Computed values

When substitutional P on the N site in GaHf₃N₂ [P6₃/mmc] (substituted fraction x = 1/16) is calculated with r²SCAN, the mean density of states in a window of roughly ±0.4 eV centred on EF is 0.344 states/eV per atom. We ran HSE on full-Heusler AlCo₂Mn and found that its mean density of states in a window of roughly ±0.4 eV centred on EF is 0.442 states/eV per atom, its DOS spin polarization near EF is -41.22 % and its largest on-site spin moment is 3.958 μ_B. When a neutral W monovacancy (site 2 of 2) in NbS₈SnW₂ [P3m1] (36-atom supercell) is calculated with optB88-vdW, the mean density of states in a window of roughly ±0.4 eV centred on EF is 0.272 states/eV per atom. When a neutral Y interstitial in Y8GaAl2 [P-1] (33-atom cell) is calculated with r²SCAN, the mean density of states in a window of roughly ±0.4 eV centred on EF is 0.905 states/eV per atom. When a neutral Mo monovacancy in Fe₄MoTa [F4̄3m] (24-atom supercell) is calculated with GGA-PBEsol, the mean density of states in a window of roughly ±0.4 eV centred on EF is 1.290 states/eV per atom, the DOS spin polarization near EF is 2.14 %, the M_tot per cell is 18 μ_B and the largest on-site spin moment is 1.248 μ_B. When a neutral Hf monovacancy (site 2 of 2) in Hf₄N₇Zr₃ [C2/m] (42-atom supercell) is calculated with GGA-PBEsol, the mean density of states in a window of roughly ±0.4 eV centred on EF is 0.282 states/eV per atom. We ran r²SCAN on CoCu₃S₄Y₈ [Cm] and found that its mean density of states in a window of roughly ±0.4 eV centred on EF is 0.610 states/eV per atom and its E_mix (ref. Y₂CuS and Y₂CoS, both Cmcm) is 21.18 meV per atom. When CuSr₂ [Pnma] is calculated with r²SCAN, the mean density of states in a window of roughly ±0.4 eV centred on EF is 0.795 states/eV per atom. We ran BEEF-vdW on a neutral Cu monovacancy (site 1 of 2) in Cu₆Ga₆Zr [C2/m] (26-atom supercell) and found that its mean density of states in a window of roughly ±0.4 eV centred on EF is 0.292 states/eV per atom. We ran GGA-PBEsol on substitutional Pb on the Ir site in IrLaNSi [P4/nmm] (substituted fraction x = 1/8) and found that its mean density of states in a window of roughly ±0.4 eV centred on EF is 0.349 states/eV per atom. We ran GGA-PBEsol on substitutional Pt on the Pd site in AgPd₂Zn [Fm3̄m] (substituted fraction x = 1/16) and found that its mean density of states in a window of roughly ±0.4 eV centred on EF is 0.230 states/eV per atom. When a neutral As-on-Fe antisite defect in As₂FeRhSr [I4̄m2] (25-atom supercell) is calculated with GGA-PBEsol, the mean density of states in a window of roughly ±0.4 eV centred on EF is 0.593 states/eV per atom. We ran HSEsol on MnV₃Zr₂ [R3̄m] and found that its mean density of states in a window of roughly ±0.4 eV centred on EF is 0.797 states/eV per atom. We ran rev-vdW-DF2 on a neutral Cu-on-Rh antisite in RhCu2Al4 [Cmmm] (42-atom cell) and found that its mean density of states in a window of roughly ±0.4 eV centred on EF is 0.223 states/eV per atom. When ordered Au₂Sn₀.₅Si₀.₂₅Ge₀.₂₅Sb [C2/m] is calculated with HSE, the mean density of states in a window of roughly ±0.4 eV centred on EF is 0.374 states/eV per atom. We ran GGA-PBEsol on MoSiV₂ [P4₂/mmc] (remark: doubtful: the average over energy may be far from the value at the Fermi level itself, and can even change the other way) and found that its mean density of states in a window of roughly ±0.4 eV centred on EF is 0.795 states/eV per atom.